| formula | symmetry | theory | lowest Γ-point phonon frequency excluding acoustic modes (imaginary reported as negative) [cm⁻¹] |
|---|---|---|---|
| ordered In$_{1.5}$Al$_{0.5}$O$_{3}$ | Cm | MACE-MPA-0 (machine-learned potential) | 55.91 |